[hybrid DFT (HSE06)] an O vacancy with added 2 F near the interface of amorphous Al2O3 on amorphous InGaZnO4, 0.6 Å into the amorphous Al2O3 from interface 1 (remark: one site in one model; a lower structure may be missing; includes a wider rearrangement of the stack; not checked against measurements): binding energy relative to 2 separated F interstitials 4.2 Å deep in amorphous Al2O3 (positive for binding), with the Fermi level at the a-InGaZnO4 VBM = 1.02 eV, dissociation energy into 2 separate interstitial F atoms 4.2 Å into amorphous Al2O3 (positive if bound), Fermi level at midgap in amorphous InGaZnO4 = 1.02 eV, energy gained by binding 2 separate interstitial F atoms from 4.2 Å into a-Al2O3 (positive if bound), EF at the bottom of the a-InGaZnO4 conduction band = 1.02 eV